r2SCAN+rVV10 predicts that a freestanding Hf0.5Zr0.5O2 membrane with (101) faces and 8 cation layers, derived from the polar oIII polymorph (Pca2_1) (polar c axis, alternating Hf and Zr planes, 3 O adsorbed as peroxide on each surface per 37 Å² cell) (remark: not checked against measurements) has a mean M–(μ_3-O) bond distance on the face with positive bound charge of 2.08 angstrom, an average q_Bader of O bound to 3 cations (P+ face) of -1.28 e, a mean bond length of peroxide O bound to 2 cations (at the polarization's positive face) of 2.23 Å and a mean Bader charge of peroxide O bound to 2 cations (at the polarization's positive face) of -0.68 e.